First-principles data

a tetragonal MgLaSn(100) slab [P4/nmm] (film thickness 18.4 Å) was studied in r2SCAN meta-GGA, where its workfunction equals 3.4 eV. The (001) surface of Np2Se5 [P42/nmc] (5.2 Å film) was studied in GGA-PBEsol, where its workfunction equals 4.4 eV. Within HISS, a beta-Nb$_2$C(11$\bar{2}$0) slab (film thickness 5.4 Å) is found to have a workfunction of 3.3 eV. Within HSE06 hybrid DFT, a monoclinic LiAuP$_2$(010) slab [C2/m] (film thickness 8.0 Å) (remark: doubtful) is found to have a workfunction of 5.0 eV. The (110) surface of Sc2RuBi [P4/mmm] (9.2 Å film) was studied in r2SCAN meta-GGA, where its workfunction equals 4.0 eV. Within GGA-PBEsol, a tetragonal HfNbSn(001) slab [I4/mmm] (film thickness 22.7 Å) is found to have a workfunction of 3.8 eV. Within GGA-PBEsol, a tetragonal LaCu$_2$P$_2$(101) slab [I4/mmm] (film thickness 11.0 Å) is found to have a workfunction of 4.8 eV. The (001) surface of RuAl2 [I4/mmm] (12.6 Å film) was studied in AM05, where its workfunction equals 2.7 eV.